{"compound": "TaNbO5(010) surface", "space_group": "Cm", "system": "9.6 Å thick film", "method": "HSE06@PBE", "computed smallest valence-to-conduction band gap at the same k-point [eV]": 4.210}
{"compound": "Ba2ZnMoO6", "space_group": "Fm-3m", "system": "(110) surface, 11.6 Å film", "method": "PET-OMat-S (machine-learned potential)", "surface energy [J/m^2]": 0.67}
{"compound": "MoNbAs2(10-10) surface", "space_group": "P-3m1", "system": "14.4 Å thick film", "method": "r2SCAN+SOC", "WF [eV]": 4.65}
{"compound": "Sn5ZnO6", "space_group": "Pm", "method": "r2SCAN+D3(BJ)", "cell length a [Å]": 6.059, "b-axis lattice constant [Å]": 3.842, "unit-cell parameter c [Å]": 8.929, "ρ_calc [g/cm3]": 6.060, "average nearest-neighbor distance ⟨dNN⟩ [Å]": 2.131, "lattice parameter β (conventional cell) [deg]": 95.64}
{"compound": "MgO", "space_group": "Fm-3m", "system": "Cl substituting for O, 1 in 16", "method": "PBEsol", "remark": "doubtful", "cell spin magnetic moment [μ_B]": 0.219, "maximum local spin moment [μ_B]": 0.004}
{"compound": "Au2Ag(0001) surface", "space_group": "P-3m1", "system": "21.1 Å thick film", "method": "SevenNet-0 (machine-learned potential)", "surface energy [J/m^2]": 0.53}
{"compound": "ordered Na2MgSe0.5S1.5", "space_group": "Fmm2", "method": "PBEsol+D3(BJ)", "heat of formation [eV per atom]": -1.21}
{"compound": "Bi2TiMoO8", "space_group": "C2", "system": "neutral vacant Bi site (site 2 of 2), 24-atom simulation cell", "method": "LDA", "remark": "doubtful", "cell spin magnetic moment [μ_B]": 0.144, "maximum local spin moment [μ_B]": 0.021}